DFT (r2SCAN) predicts that a gallium monovacancy next to a substitutional indium impurity at the gallium site in wurtzite gallium nitride (P6₃mc, no. 186) (overall spin moment 2 μB when the defect charge is -1, 1 μB when it is -2, metastable arrangement when it is -2) (remark: such values missed their lab check) has a reorganization energy in charge state -1, from the optimized geometry of charge state -2 of 0.37 eV, a HR factor, q = -1, starting at the q = -2 geometry of 8.3, an effective mode energy in charge state -1, one-dimensional -1/-2 configuration coordinate of 33 meV, a reorganization energy in charge state -2, from the optimized geometry of charge state -1 of 0.37 eV, a HR factor, q = -2, starting at the q = -1 geometry of 7.5 and an effective mode energy in charge state -2, one-dimensional -1/-2 configuration coordinate of 38 meV.

harmonic transition-state theory on optB88-vdW//rev-vdW-DF2 predicts that the reaction Ni(tmeda)Cl2* + Al* → Ni(tmeda)Cl* + AlCl* on Al/Ni-terminated NiAl(110) precovered with 12.2 Al per nm² (1.64 nm² cell, tmeda: tetramethylethylenediamine) (remark: the same calculation in rev-vdW-DF2 missed its lab check on clean surfaces' barriers; an adsorbed state may be short-lived; it may split as it lands; the surface itself rearranges; may be too fast, as any rise to the separated fragments isn't counted) has a log10 of the forward rate coefficient in s⁻¹ per surface site at 200 °C, for unit coverages of the reactants of 8.2, a log10 of the forward rate coefficient in s⁻¹ per surface site at 300 °C, for unit coverages of the reactants of 8.9 and a log10 of the forward rate coefficient in s⁻¹ per surface site at 400 °C, for unit coverages of the reactants of 9.4.

HISS + one-dimensional multiphonon theory with HSE06 coupling predicts that a hydrogen interstitial next to a substitutional magnesium impurity at the aluminum site in corundum (alumina) (M_tot = 2 μ_B at q = +2, M_tot = 1 μ_B at q = +1) (remark: it has rearranged away from the named sites; one charge is never the lowest (negative U); such values missed their lab check badly, and real capture can be far faster) has a direct MPE hole capture cross section at 300 K (initial charge +1) of 3.2e-18 cm².

DD-r2SCAN predicts that Ca on Ga's site next to a vacancy of Ga in beta-Ga2O3 (C2/m) (on the Ga site with 4 O neighbours at a mean 1.84 Å and the Ga site with 6 O neighbours at a mean 2.00 Å, net spin 0 μB at charge -2 and 1 μB at charge -3, in a metastable form at charge -2) (remark: one charge is never the lowest (negative U); may be a broken-symmetry spin state; the pair isn't bound at some charges; an unsure charge correction; such values missed their lab check) has a photoluminescence linewidth at 0 K for recombination of a conduction-band electron with the defect in charge state -2 of 0.61 eV.